rev-vdW-DF2 run on AlIn3Br12 [C2] finished: conduction-band effective mass = 0.38 m₀
PBEsol+U run on cubic LaCrF6 [Fm-3m] (remark: doubtful) finished: conduction-band effective mass = 1.75 m₀
DFT (LDA) run on monoclinic Sb4S2SeTe3 [Cm], isolated sheet, 1 layer finished: conduction-band effective mass = 0.12 m₀
DFT (r2SCAN) run on Ca10N4Se3S [P1] finished: conduction-band effective mass = 0.35 m₀